Simulation summary

| Formula | Symmetry | System | Functional | Result |
|---|---|---|---|---|
| hexagonal W<sub>2</sub>TaReS<sub>8</sub> | #187 | +1% uniaxial strain along [11-20] | PBE+D3(BJ) | calculated VBM–CBM gap 0.00 eV |
| trigonal TiMoN<sub>2</sub> | #164 | on the lattice of ZrMoN2 | PBE | avg. Fermi velocity v<sub>F</sub> 3.165 10⁵ m/s |
| monoclinic manganous chloride | #12 | - | LDA+U | net magnetization 0.00 μB/atom |
| monoclinic AgGaSeTe | #9 | +2.4% biaxial strain in the (001) plane, other dimensions held | PBEsol | strain-induced change in total energy 10.38 meV atom⁻¹; ⟨σ<sub>∥</sub>⟩ (tension positive) 2.514 GPa |